Calculated properties

Formula & Symmetry & System & Theory & Remark & Result \\
\hline
LaNi$_{4}$In$_{6}$ (001) surface & I-42m & 14.2 Å thick & HSE06 & - & calculated band gap 0.0 eV \\
Chinese purple (BaCuSi$_{2}$O$_{6}$) & I4/mmm & - & r²SCAN50 & doubtful & calculated widest gap near the Fermi level 8.487 eV \\
HgZn$_{5}$S$_{3}$Se$_{3}$ & Pm & P dopant on a S site (next to 2 Hg and 2 Zn), 1 out of 6 & vdW-DF2 & - & substitution energy 1.7 eV \\
scandium dioxide (ScO$_{2}$) & C2/m & Mg dopant on a Sc site, 1 out of 8 & WC & - & calculated widest gap near the Fermi level 3.187 eV; calculated gap between filled and empty levels 0.000 eV \\
SrCa$_{2}$Mg$_{9}$ & R-3m & neutral Mg vacancy (site 3 of 3), supercell of 48 atoms & PBEsol & - & density of states within about 0.4 eV of the Fermi level 0.635 states/eV per atom \\
Ti$_{5}$Co$_{7}$ (10-10) surface & P-3m1 & 4.1 Å thick & PBEsol & - & mean distance to the nearest neighbour 2.370 Å; distance between the film's outermost nuclei 2.913 Å; shortest distance between two atoms 2.253 Å \\
Mg$_{2}$AgInS$_{4}$ (010) surface & Cm & 8.1 Å thick & r²SCAN+D4 & - & electron affinity 4.0 eV \\
RbAuSeS$_{2}$ (100) surface & C2/c & 12.1 Å thick & PBEsol & - & electron affinity 3.4 eV \\